1. the gas-phase protolysis SnCl2 + CH3C(O)OH → Sn(CH3C(O)O)Cl + HCl: PW6B95-D3(BJ)//ωB97X-D3(BJ) enthalpy of reaction at 298 K -2.6 kJ/mol
2. protonolysis reaction TaF5(g) + HBr(g) → TaBrF4(g) + HF(g): PBE0-D3(BJ)//ωB97X-D3(BJ) (remark: the same calculation in ωB97M-V missed its lab check on transition metals' reaction enthalpies) enthalpy of reaction at 298 K 29.1 kJ/mol
3. protonolysis reaction SiF3NH2(g) + NH3(g) → SiF2(NH2)2(g) + HF(g): CCSD(T)//ωB97X-D3(BJ) enthalpy of reaction at 298 K 73.6 kJ/mol
4. protonolysis reaction NbCl5 + CH3C(O)OH → Nb(CH3C(O)O)Cl4 + HCl in the gas phase: PBE0-D3(BJ)//ωB97X-D3(BJ) (remark: the same calculation in ωB97M-V missed its lab check on transition metals' reaction enthalpies) enthalpy of reaction at 298 K -20.8 kJ/mol
5. protonolysis reaction InF3 + (CH3)3CNH2 → In((CH3)3CNH)F2 + HF in the gas phase: PBE0-D3(BJ)//ωB97X-D3(BJ) enthalpy of reaction at 298 K 13.4 kJ/mol
6. abstraction reaction GaF3 + SiCl3 → GaF2 + SiCl3F in the gas phase: ωB97M-V//ωB97X-D3(BJ) enthalpy of reaction at 298 K -142.8 kJ/mol, Gibbs free energy change for the reaction at 100 °C and 1 bar -142.1 kJ/mol, Gibbs free energy change for the reaction at 200 °C and 1 bar -141.9 kJ/mol, Gibbs free energy change for the reaction at 300 °C and 1 bar -141.7 kJ/mol, Gibbs free energy change for the reaction at 400 °C and 1 bar -141.4 kJ/mol
7. protonolysis reaction Sn(CH3)I3(g) + HI(g) → SnI4(g) + CH4(g): PW6B95-D3(BJ)//ωB97X-D3(BJ) enthalpy of reaction at 298 K -110.7 kJ/mol
8. protonolysis reaction Ta(CH3O)2F3(g) + CH3OH(g) → Ta(CH3O)3F2(g) + HF(g): r²SCAN-D4//ωB97X-D3(BJ) (remark: the same calculation in ωB97M-V missed its lab check on transition metals' reaction enthalpies) enthalpy of reaction at 298 K 28.8 kJ/mol
9. gas-phase abstraction from the antimony complex Sb(N(CH3)2)3 by OH, yielding Sb(CH3NCH2)(N(CH3)2)2 and H2O: ωB97M-V//ωB97X-D3(BJ) enthalpy of reaction at 298 K -115.1 kJ/mol, Gibbs free energy change for the reaction at 100 °C and 1 bar -122.6 kJ/mol, Gibbs free energy change for the reaction at 200 °C and 1 bar -124.8 kJ/mol, Gibbs free energy change for the reaction at 300 °C and 1 bar -127.1 kJ/mol, Gibbs free energy change for the reaction at 400 °C and 1 bar -129.4 kJ/mol
10. the gas-phase ligand exchange MoH3Cl2 + BH3 → MoH4Cl + BH2Cl: PW6B95-D3(BJ)//ωB97X-D3(BJ) (remark: not checked against measurements) enthalpy of reaction at 298 K 56.1 kJ/mol
11. gas-phase ligand-exchange reaction YCl3 + AlI3 → YCl2I + AlClI2: CCSD(T)//ωB97X-D3(BJ) (remark: not checked against measurements) enthalpy of reaction at 298 K -2.5 kJ/mol
12. gas-phase protolysis TiCpCl3 + N2H4 → Ti(NH2NH)CpCl2 + HCl: ωB97M-V//ωB97X-D3(BJ) (remark: this method missed its lab check on transition metals' reaction enthalpies) enthalpy of reaction at 298 K 11.6 kJ/mol, Gibbs free energy change for the reaction at 100 °C and 1 bar 27.3 kJ/mol, Gibbs free energy change for the reaction at 200 °C and 1 bar 31.1 kJ/mol, Gibbs free energy change for the reaction at 300 °C and 1 bar 34.7 kJ/mol, Gibbs free energy change for the reaction at 400 °C and 1 bar 38.2 kJ/mol